First-principles data

r2SCAN predicts that Ti2NbIr5 [Pbam] has an unscreened Drude plasma energy of 3.64 eV, a smallest principal value of unscreened ħω_p of 3.18 eV, a lowest plasmon energy of 13.13 eV, a solar absorptivity of the opaque material of 39 %, a luminous transmittance T_lum for a 10 nm thin film of 13 % and a spectral width of the indefinite-permittivity range of 0.00 eV.

r2SCAN+rVV10 gives LaInSnBi [Pmmm] a bismuth 6s density of states at the Fermi energy per eV per bismuth atom of 0.049 and a bismuth 6p density of states at the Fermi energy per eV per bismuth atom of 0.35.

r2SCAN predicts that Ba2Pd4CuSn3 [P-4m2] has an occupation n_5p per Ba atom of 6.0, an EF-referenced center of mass of the occupied Ba 5p partial DOS of -13.41 eV, an occupation n_4d per Pd atom of 9.4, an EF-referenced center of mass of the occupied Pd 4d partial DOS of -3.04 eV, an occupation n_3d per Cu atom of 9.8 and an EF-referenced center of mass of the occupied Cu 3d partial DOS of -2.17 eV.

r2SCAN gives Zr2Cr4Ni3C3 [C2/c] a closest Cr–C contact distance of 1.96 Å, a closest Zr–C contact distance of 2.28 Å and a closest Cr–Ni contact distance of 2.54 Å.